* Sr2Sc2Bi2S (I4/mmm): HSE06 (remark: doubtful: it includes the strain energy of another functional's geometry) formation energy -1.22 eV/atom
* Sr3Nb2O8 (R-3m, rhombohedral): r²SCAN formation energy -3.19 eV/atom
* Pb5SSe3Te (I4mm, tetragonal): rMS-RPBEl (remark: doubtful: it includes the strain energy of another functional's geometry) formation energy -0.42 eV/atom
* Mn4CoCu3Zn8 (Fmmm, orthorhombic): SevenNet-0 (machine-learned potential) (remark: doubtful: it relaxed to a cell whose proportions differ from the given one's by over 8%) formation energy 0.02 eV/atom
* Ti2MoAu (Fm-3m, cubic): TM (remark: doubtful: it includes the strain energy of another functional's geometry) formation energy -0.26 eV/atom
* Fe5Pt2PdNi2 (P4mm, tetragonal): SOGGA formation energy -0.08 eV/atom
* NbMoO5 (P4/nmm, tetragonal): r2SCAN+rVV10 (remark: doubtful: it includes the strain energy of another functional's geometry) formation energy -2.41 eV/atom
* full-Heusler HfPd2Sn: r²SCAN formation energy -0.71 eV/atom
* Ga2Te5 (I4/m, tetragonal): PBEsol formation energy -0.21 eV/atom
* Ag3Au5Ga6 (Amm2, orthorhombic): r²SCAN formation energy -0.01 eV/atom
* Al2Te2Se (I41md, tetragonal): r²SCAN formation energy -0.64 eV/atom
* Ca2MgV2O8 (R-3m): HSE06 formation energy -2.77 eV/atom
* AgSn2As3 (Cc, monoclinic): r²SCAN formation energy -0.05 eV/atom
* FrPbBi (Imm2): HSE06 formation energy -0.29 eV/atom
* WSSe (Pmma, orthorhombic): HSE06+D3(BJ) (remark: doubtful: it includes the strain energy of another functional's geometry) formation energy -0.81 eV/atom
* Ag2HgSnSe4 (Pmn21): MS-PBEl (remark: doubtful: it includes the strain energy of another functional's geometry) formation energy -0.20 eV/atom